{"compound": "Ni4N", "space_group": "Pm-3m", "method": "DFT-r2SCAN", "magnetic moment [μB per atom]": 0.38}
{"compound": "cobalt monoaluminide (CoAl)", "space_group": "No. 164", "method": "rVV10", "magnetic moment [μB per atom]": 0.70}
{"compound": "Fe4RhCo3", "space_group": "No. 123", "method": "optB88-vdW", "magnetic moment [μB per atom]": 2.17}
{"compound": "Sr2MgReO6", "space_group": "No. 225", "method": "DFT-PBEsol", "magnetic moment [μB per atom]": 0.09}
{"compound": "MnVO4", "space_group": "No. 14", "method": "WC", "magnetic moment [μB per atom]": 0.67}
{"compound": "Hf2VN3", "space_group": "No. 10", "system": "biaxially strained by +2.4% in the (001) plane, cell otherwise fixed", "method": "DFT-PBEsol", "magnetic moment [μB per atom]": 0.27}
{"compound": "GdCu5", "space_group": "No. 191", "method": "DFT-PBEsol", "magnetic moment [μB per atom]": 1.21}
{"compound": "Fe4Co5Pt", "space_group": "No. 65", "system": "+0.5% uniaxial deformation along [001]", "method": "DFT-PBEsol", "magnetic moment [μB per atom]": 1.93}